- Ca$_{6}$AgGa intermetallic (space group I4/mmm, tetragonal): r²SCAN reflectance at 450 nm 47 %, reflectance at 550 nm 69 %, reflectance at 633 nm 76 %, reflectance at 650 nm 77 %
- Mg$_{3}$Ni$_{2}$Pd intermetallic (space group P4/mmm, tetragonal): r²SCAN reflectance at 450 nm 50 %, reflectance at 550 nm 54 %, reflectance at 633 nm 62 %, reflectance at 650 nm 64 %
- La$_{2}$Co intermetallic (space group C2/m, monoclinic): r²SCAN reflectance at 450 nm 58 %, reflectance at 550 nm 58 %, reflectance at 633 nm 57 %, reflectance at 650 nm 56 %
- YHf$_{2}$Co$_{2}$ intermetallic (space group I4/mmm, tetragonal): r²SCAN reflectance at 450 nm 51 %, reflectance at 550 nm 56 %, reflectance at 633 nm 49 %, reflectance at 650 nm 49 %
- Ta$_{5}$Nb$_{2}$Pt intermetallic (space group C2/m, monoclinic): r²SCAN reflectance at 450 nm 53 %, reflectance at 550 nm 60 %, reflectance at 633 nm 65 %, reflectance at 650 nm 65 %
- Re$_{2}$NaO$_{2}$F$_{6}$ (space group C2/m, monoclinic): r²SCAN reflectance at 450 nm 40 %, reflectance at 550 nm 38 %, reflectance at 633 nm 34 %, reflectance at 650 nm 48 %
- NiPdTe$_{3}$ (nickel palladium telluride) (space group Pm, monoclinic): r²SCAN reflectance at 450 nm 59 %, reflectance at 550 nm 63 %, reflectance at 633 nm 67 %, reflectance at 650 nm 67 %
- Pd$_{2}$AgGa$_{2}$ intermetallic (space group P4/mbm, tetragonal): r²SCAN reflectance at 450 nm 51 %, reflectance at 550 nm 49 %, reflectance at 633 nm 48 %, reflectance at 650 nm 47 %
- Pd$_{3}$PtSb (palladium platinum antimonide) (space group C2/m, monoclinic): r²SCAN reflectance at 450 nm 51 %, reflectance at 550 nm 55 %, reflectance at 633 nm 58 %, reflectance at 650 nm 60 %
- ScPdZn$_{4}$ intermetallic (space group F-43m, cubic): r²SCAN reflectance at 450 nm 45 %, reflectance at 550 nm 59 %, reflectance at 633 nm 68 %, reflectance at 650 nm 68 %
- Y$_{2}$Rh$_{3}$Cu intermetallic (space group R-3m, rhombohedral): r²SCAN reflectance at 450 nm 58 %, reflectance at 550 nm 57 %, reflectance at 633 nm 56 %, reflectance at 650 nm 57 %
- Ca$_{5}$Ga$_{4}$ intermetallic (space group C2/m, monoclinic): r²SCAN reflectance at 450 nm 50 %, reflectance at 550 nm 56 %, reflectance at 633 nm 56 %, reflectance at 650 nm 56 %
- Ba2ZnGa4Ge3 (space group P-4m2): r²SCAN reflectance at 450 nm 58 %, reflectance at 550 nm 58 %, reflectance at 633 nm 60 %, reflectance at 650 nm 61 %
- Li$_{2}$PdPb$_{2}$ intermetallic (space group Fddd, orthorhombic): r²SCAN reflectance at 450 nm 47 %, reflectance at 550 nm 44 %, reflectance at 633 nm 55 %, reflectance at 650 nm 58 %
- Ba$_{4}$LaSn$_{3}$O$_{12}$ (barium lanthanum tin oxide) (space group Im-3m, cubic): r²SCAN reflectance at 450 nm 11 %, reflectance at 550 nm 9 %, reflectance at 633 nm 9 %, reflectance at 650 nm 8 %
- Sr$_{2}$PtSn$_{6}$ intermetallic (space group Amm2, orthorhombic): r²SCAN reflectance at 450 nm 49 %, reflectance at 550 nm 53 %, reflectance at 633 nm 59 %, reflectance at 650 nm 59 %